With PET-OMat-S (machine-learned potential), we obtain for a neutral S vacancy (site 2 of 3) in TaMoS3Te in Imm2 (24-atom cell, from the pure elements) (remark: doubtful: it includes the strain energy of another functional's geometry) a formation energy E_f of 3.02 eV.